Simulation summary

Formula, Symmetry, Case, Functional, Remark, Result
bare W(110) slab, -, "reaction MoO2Cl2 → MoO2Cl* + Cl* at a full inhibitor layer of butanal (bound by butanal → C4H7O* + ½ H2; 4.0 per nm²), less one molecule per cell,, 1.48 nm² supercell", r²SCAN+rVV10, an unconfirmed saddle, reacting Mo-Cl distance at the transition state 2.74 angstrom; reacting Mo-W distance at the transition state 2.52 angstrom; reacting Cl-W distance at the transition state 2.60 angstrom
gaseous HfF4(thf), -, name: tetrafluoro(tetrahydrofuran)hafnium, r²SCAN-D4//ωB97X-D3(BJ), not checked against measurements; the ion is at best metastable; a dipole-bound anion wouldn't show in this basis, AEA -0.38 eV
unimolecular gas-phase decomposition of the rearranged CrOCl4 monocation to CrCl4 + O⁺, -, -, ωB97M-V//ωB97X-D3(BJ), not checked against measurements; the double hybrid and the other functionals disagree, dissociation energy (T = 0 K) 6.21 eV
Ru(0001) with a quarter monolayer of atomic oxygen adsorbed at hcp hollows in a (2×2) arrangement, -, "surface Ru atom (bonded to O and 9 Ru, and to O of the adsorbate; 1.1 Å below the adsorbate-free surface's top heavy atom) beside intact adsorbed Si(OEt)4, surface concentration Γ = 0.99 nm⁻²", RPBE ΔSCF on r²SCAN+rVV10 geometries, "its lab check passed, but had no case like this", "Ru 3d5/2 binding energy (referenced to the Fermi level, calibrated to one measured line) 280.12 eV; Ru 3d5/2 core-level shift with respect to the substrate line 0.13 eV"
gas-phase CF2⁺ production via e⁻ + C3F3 → CF2⁺ + C2F + 2e⁻, -, parent molecule: trifluoropropargyl radical, B2GP-PLYP-D3(BJ)//ωB97X-D3(BJ), not checked against measurements, thermodynamic threshold (T = 0 K) 15.35 eV
InGaZnO4 (amorphous), -, "O atom (neighbours Ga at 1.87 Å (which has 4 O), Zn at 1.90 Å (4 O), In at 2.10 Å (5 O)), melt-quench model no. 2, without defects, 1 eV smearing, energy calibration from the experimental ZnO peak position", r²SCAN with half a core hole, such values missed their lab check; a learned potential made the glass, oxygen K-edge photoabsorption onset (defined by σ reaching 0.25 Mb) 531.86 eV; O K-edge XAS centroid (528–548 eV) 538.94 eV; O K-edge XANES peak energy (peak 1 of 2) 534.8 eV; O K-edge XAS peak position (peak 2 of 2) 538.5 eV
a-In-Ga-O (In:Ga = 1:5) containing an O_i defect, -, "at a site where it rests at charge 0 as a peroxide ion, with O bonded to Ga at 1.94 Å, Ga at 1.95 Å, and O bonded to Ga at 1.94 Å", HSE06 (relaxed in HSE06), "a learned potential made the glass; not checked against measurements, and a related check on crystals missed; one site in one model", (-/0) acceptor level below the conduction band 0.79 eV; (-/0) acceptor level above the valence band 2.05 eV
silicon carbide, P6_3mc, "substitutional Sb on the Si site at the (3,1) single Shockley stacking fault on the (0001) plane, 4H, Zhdanov sequence towards the Si face, q = +1", r²SCAN (VASP), -, Bader charge of Sb at the site nearest the fault plane 1.7 e; minimum Sb–C separation for the site nearest the fault plane 2.059 angstrom; off-site shift Δr(Sb) at the site closest to the fault 0.00 angstrom; Bader charge of Sb far from the fault 1.7 e; shortest Sb–C bond length far from the fault 2.061 angstrom; distance of the Sb atom from its ideal site in the bulk-like region far from the fault 0.00 angstrom
CuAl2, I4/mcm, "Rh migration by the vacancy mechanism, on Al's site, paired with a vacancy of Al", optB86b-vdW on r²SCAN geometries, not checked against measurements; a lower resting form in this method isn't counted; activation energies built on it missed their lab check, "migration energy for three-dimensional diffusion 0.84 eV; highest transition-state energy among the impurity hops, referenced to the ground-state impurity–vacancy complex 0.84 eV"
C54 TiSi2(001) / 4 atomic planes of rock-salt TiN(001) / C54 TiSi2(001) junction, -, "bottom/middle/top, coincidence cell of 5:12:5 surface cells, strained by ≤ 3.9%, close-packed rows at 15° (middle vs bottom) and 15° (top vs middle), c > b > a", r2SCAN meta-GGA, an idealized interface, interlayer spacing at the bottom TiSi2/TiN interface 2.48 angstrom; shortest Si-N distance across the bottom TiN/TiSi2 interface 2.88 angstrom; shortest Si-Ti distance across the bottom TiN/TiSi2 interface 2.60 angstrom; shortest Ti-N distance across the bottom TiN/TiSi2 interface 2.11 angstrom; shortest Ti-Ti distance (between the lower TiSi2 and the TiN) 2.73 Å
gas-phase reaction ZnMe2 + NH3 → ZnMe(NH2) + CH4, -, -, r²SCAN-D4//PBE0-D3(BJ), not checked against measurements, "heat of reaction at 298 K (ΔH, negative if exothermic) -39.0 kJ/mol"
isolated neutral C–Ag atom pair, -, "collision: head-on, energy: CM frame, electronic state: lowest found", scalar-relativistic MP2, not checked against measurements, apsis of the collision at 1 eV 1.499 angstrom; apsis of the collision at 3 eV 1.407 angstrom; apsis of the collision at 10 eV 1.240 angstrom; apsis of the collision at 30 eV 1.041 angstrom; apsis of the collision at 100 eV 0.812 angstrom; apsis of the collision at 300 eV 0.619 angstrom
the reaction Al(dmap)* → Al* + dmap* on Ni(111), -, dmap: 1-dimethylamino-2-propoxide, r²SCAN+rVV10//rev-vdW-DF2, the same calculation in rev-vdW-DF2 missed its lab check; DFT didn't follow the whole path, "ETS − EIS, with the adsorbed reactant as initial state 1.53 eV"
vanadium trialuminide, I4/mmm, "randomly distributed V vacancies, tetragonal D022, V-site defect fraction 25%, equivalent to 6.2 in every 100 lattice sites", r²SCAN on PBEsol geometries, -, density of states at the Fermi level 0.30 states/(eV atom)
clean Cu(111) compared with amorphous SiO2 with an OH density of 4.1 nm⁻², -, "initial uptake of dicarbonyl(methylcyclopentadienyl)(nitrosyl)molybdenum with no inhibitor, precursor partial pressure 10 Pa", transition-state theory on r²SCAN+rVV10 (no better than guessing on published processes), "this method missed its lab check on sticking probabilities; first steps on ideal surfaces, not a film's selectivity; one patch of a glass that a learned potential made; the slab has a lower form; this approach missed its lab check on selectivity", log10 of the uptake rate ratio of Cu(111) to SiO2 at 150 °C 13.4; log10 of the uptake rate ratio of Cu(111) to SiO2 at 250 °C 11.2
reaction WOF4(g) + 5 SiH3N(CH3)2(g) → WSi2(s) + 5 CH3NCH2(g) + 2 SiF2(g) + SiO(g) + 10 H2(g), -, -, RPBE//rev-vdW-DF2, "this method missed its lab check, putting depositions too far uphill", "ZPE-uncorrected reaction energy (electronic energies only) 6.68 eV; ΔrG at 200 °C, pi = 1 bar for every gas -1.94 eV; ΔrG at 300 °C, pi = 1 bar for every gas -3.47 eV; ΔrG at 400 °C, pi = 1 bar for every gas -5.00 eV"
amorphous Ga-Zn mixed oxide with a molar Ga-to-Zn ratio of 1:5, -, "Zn atom (bonded to 4 O; 3.12 Å from the defect) at interstitial H (charge -1; as a hydroxyl; nearest metals Zn at 2.4 Å, Zn at 2.4 Å, Zn at 2.6 Å, Zn at 2.6 Å and Zn at 2.7 Å)", HSE06 on r²SCAN geometries, "such values missed their lab check; a learned potential made the glass; metals trap two of the electrons, and in HSE06 such forms are almost never as stable as charge +1; includes a lasting rearrangement of the glass", nuclear quadrupole coupling constant C_Q of ⁶⁷Zn 24.2 MHz
gas-phase electron-impact dissociative ionization e + LaOBr → LaBr⁺ + O + 2e, -, -, PBE0-D3(BJ)//ωB97X-D3(BJ), not checked against measurements, thermodynamic threshold (T = 0 K) 13.17 eV
Mo(110) surface with a 1/2 ML (2×1) oxygen overlayer in threefold sites, -, "surface Mo atom (bonded to O and 10 Mo, and to O of the adsorbate; 1.1 Å below the adsorbate-free surface's top heavy atom) beside reacted HCOOH (split into CHO2 (on Mo) and H (on O)), surface concentration Γ = 0.89 nm⁻²", r²SCAN+rVV10, other products may be lower, Mo–O bond length 2.07 angstrom; shortest Mo–Mo bond length 2.62 angstrom; upper end of the Mo–Mo bond-length range 3.28 angstrom; surface–adsorbate Mo–O bond length 2.18 angstrom
"bare Si(100), with buckled dimers (p(2×2))", -, "Si atom (bonded to 4 I) of intact adsorbed SiI4, coverage 0.85 per nm²", r²SCAN ΔSCF on r²SCAN+rVV10 geometries, "its lab check passed, but had no case like this; at best metastable, as a reacted form is lower; less sure, as electrons probably drifted into a level that the hole pulls down", "Si 2p3/2 core-level binding energy (CLBE, from the surface's pre-adsorption vacuum level, aligned to one measured peak) 106.92 eV; Si 2p3/2 core-level shift with respect to the substrate line 2.67 eV; core-hole screening contribution to the Si 2p3/2 BE shift relative to the substrate signal -0.32 eV"
"dissociative (e,2e) reaction of gas-phase YF leading to F⁺ and atomic Y", -, -, CCSD(T)//ωB97X-D3(BJ), not checked against measurements; an atom's spin-orbit lowering may be too small, thermodynamic threshold (T = 0 K) 24.33 eV
S on Ga's site in free-standing monolayer GaS, -, -, HSE06 hybrid DFT, "such sites, shapes and spins missed their lab check", total magnetic moment (spin only) in charge state +1 0.0 Bohr magnetons; total magnetic moment (spin only) in charge state 0 1 Bohr magnetons; total magnetic moment (spin only) in charge state -1 0.0 Bohr magnetons; total magnetic moment (spin only) in charge state -2 1 Bohr magnetons
amorphous In-Ga-Zn-O (In:Ga:Zn = 1:3:6), -, "O atom (bonded to 1 In, 1 Ga and 1 Zn; 3.34 Å from the defect) at an O vacancy (charge +2; the missing O was bonded to 1 Ga and 3 Zn; nearest metals Zn at 1.9 Å, Zn at 2.4 Å, Ga at 2.8 Å, Zn at 3.0 Å and Zn at 3.1 Å)", LAK on r²SCAN geometries, such values missed their lab check; a learned potential made the glass, ¹⁷O C_Q 4.74 MHz
the product complex of the gas-phase silylation Cu(dmap)2 + SiH4 → Cu(SiH3)(dmap) + Hdmap, -, "doublet; Hdmap: 1-dimethylamino-2-propanol, dmap: 1-dimethylamino-2-propoxide", ωB97M-V//ωB97X-D3(BJ), not checked against measurements, enthalpy relative to the separated reactants at 298 K 18.8 kJ/mol